Simulation summary

We ran DFT-PBEsol on a hcp metallic silver(0001) slab (9.4 Å thick film) and found that its electronic DOS in a window of about ±0.2 eV centered on the Fermi energy is 0.304 states/eV per atom.
When a slab cut parallel to the (110) plane of nickel monoaluminide (NiAl) (approx. thickness 10 Å, Sn instead of the outermost Al) is calculated with WC, the electronic DOS in a window of about ±0.2 eV centered on the Fermi energy is 0.546 states/eV per atom.
When a (10-10)-oriented surface of zirconium niobium nitride Zr2NbN3 (P-3m1) (5.5 Å thick film) is calculated with optB88-vdW, the electronic DOS in a window of about ±0.2 eV centered on the Fermi energy is 0.677 states/eV per atom.
We ran DFT-PBE on a (010)-oriented surface of indium monoantimonide (InSb) (Pmmn) (15.0 Å thick film) (remark: doubtful) and found that its electronic DOS in a window of about ±0.2 eV centered on the Fermi energy is 0.484 states/eV per atom.
We ran DFT-PBEsol on the (11-20) surface of LaYSb2 (R-3m) (6.8 Å film) and found that its electronic DOS in a window of about ±0.2 eV centered on the Fermi energy is 0.567 states/eV per atom.
When a (110)-oriented surface of Ta-V-Ru compound TaVRu2 (P4/mmm) (10.3 Å thick film) is calculated with WC, the electronic DOS in a window of about ±0.2 eV centered on the Fermi energy is 1.051 states/eV per atom.
When AuCu3-type ScIn3 (Pm-3m) is calculated with DFT-PBEsol, the electronic DOS in a window of about ±0.2 eV centered on the Fermi energy is 0.491 states/eV per atom.
When a (11-20)-oriented surface of Co-Ag compound CoAg (P-6m2) (8.0 Å thick film) is calculated with DFT-PBEsol, the electronic DOS in a window of about ±0.2 eV centered on the Fermi energy is 1.063 states/eV per atom and the maximum local spin moment is 1.776 Bohr magnetons.
We ran r2SCAN+D3(BJ)-ATM on a (100)-oriented surface of calcium gallium aluminum antimonide Ca3GaAl2Sb (Imm2) (8.6 Å thick film) and found that its electronic DOS in a window of about ±0.2 eV centered on the Fermi energy is 0.338 states/eV per atom.
We ran DFT-PBE on a slab cut parallel to the (001) plane of Co-Pt-Ni compound CoPtNi (~13 Å thick ({0001} of the parent hexagonal lattice), outermost Pt replaced by Au) and found that its electronic DOS in a window of about ±0.2 eV centered on the Fermi energy is 1.307 states/eV per atom, its DOS spin polarization near EF is -72.56 % and its maximum local spin moment is 1.858 Bohr magnetons.
We ran DFT-PBEsol on the (110) surface of VN (F-43m) (4.6 Å film) and found that its electronic DOS in a window of about ±0.2 eV centered on the Fermi energy is 0.910 states/eV per atom.
When a Hf2CN(11-20) slab (R-3m) (4.8 Å thick film) is calculated with DFT-PBEsol, the electronic DOS in a window of about ±0.2 eV centered on the Fermi energy is 0.467 states/eV per atom.
When 1T-TaS2 (P-3m1) is calculated with DFT-r2SCAN, the electronic DOS in a window of about ±0.2 eV centered on the Fermi energy is 0.510 states/eV per atom and the average Fermi velocity is 5.256 10⁵ m/s.
When a MnP-type nickel monosilicide(100) slab (7.7 Å thick film) is calculated with DFT-PBEsol, the electronic DOS in a window of about ±0.2 eV centered on the Fermi energy is 0.582 states/eV per atom.
When a NaCl-type yttrium monoarsenide(001) slab (17.2 Å thick film) is calculated with WC, the electronic DOS in a window of about ±0.2 eV centered on the Fermi energy is 0.101 states/eV per atom.
We ran DFT-PBEsol on Mn3Ir (P63/mmc) and found that its electronic DOS in a window of about ±0.2 eV centered on the Fermi energy is 1.108 states/eV per atom.
When SiSn (Amm2) is calculated with DFT-PBE (remark: doubtful), the electronic DOS in a window of about ±0.2 eV centered on the Fermi energy is 0.097 states/eV per atom.
We ran vdW-DF-C09 on GeBi2SeTe3 (R3m) (remark: doubtful: the k-mesh, or the interpolation on it, may be too coarse) and found that its electronic DOS in a window of about ±0.2 eV centered on the Fermi energy is 0.221 states/eV per atom.
When the (010) surface of Fe3Ni (Cmmm) (5.8 Å film) is calculated with DFT-PBEsol, the electronic DOS in a window of about ±0.2 eV centered on the Fermi energy is 0.915 states/eV per atom, the DOS spin polarization near EF is -53.57 % and the maximum local spin moment is 2.743 Bohr magnetons.
We ran DFT-PBEsol on Ni2GeSi (P2_1/m) and found that its electronic DOS in a window of about ±0.2 eV centered on the Fermi energy is 0.316 states/eV per atom.
We ran DFT-PBEsol on TaNbAsP (Imm2) and found that its electronic DOS in a window of about ±0.2 eV centered on the Fermi energy is 0.163 states/eV per atom and its average Fermi velocity is 3.522 10⁵ m/s.
We ran DFT-PBEsol on a (100)-oriented surface of Ir-Co-Pt compound IrCo2Pt (I-4m2) (7.3 Å thick film) and found that its electronic DOS in a window of about ±0.2 eV centered on the Fermi energy is 1.503 states/eV per atom and its DOS spin polarization near EF is -31.43 %.
When a WC-type niobium(III) nitride(11-20) slab (P-6m2) (4.4 Å thick film) is calculated with DFT-PBE, the electronic DOS in a window of about ±0.2 eV centered on the Fermi energy is 0.912 states/eV per atom.
We ran DFT (LDA) on the (100) surface of PdAu (P4/nmm) (5.7 Å film) and found that its electronic DOS in a window of about ±0.2 eV centered on the Fermi energy is 1.190 states/eV per atom.